Simulation summary

PBE0-D3(BJ)//ωB97X-D3(BJ) predicts that gaseous TiCl (name: titanium monochloride) (remark: the doublet is spin-contaminated, so the true gap may differ much) has an Eel(doublet) − Eel(quartet) of 0.56 eV.
r2SCAN+rVV10 + SOC gives isolated Cl adatom on an unsupported 1T-HfSe2 monolayer (remark: such values missed their lab check) a (+/−) defect level above the top of the valence band of -0.10 eV, a (+/−) defect level below the bottom of the conduction band of 0.88 eV and a (+1/-1) transition level referenced to vacuum of -5.81 eV.
B3LYP-D4/C-PCM with 12 explicit outer waters gives [IrCl3(H2O)3] dissolved in water (six-coordinate octahedral, total spin 0) an average Ir–Cl bond length of 2.388 angstrom, an average Ir–OH₂ bond length of 2.090 angstrom, a hydrogen-bond number NHB (donor: solute, acceptor: outer waters) of 6 and a number of H-bonds accepted from outer-shell waters of 7.
DD-PBE0 on HSE06 geometries predicts that a complex of an interstitial H atom and a Sn monovacancy (H_i–V_Sn) in cassiterite (SnO2) (q = -2, S = 1/2, approximately C1 symmetry) has a total hydrogen spin population of 0.00 electrons, a total oxygen spin population of 1.01 electrons and a total tin spin population of -0.01 electrons.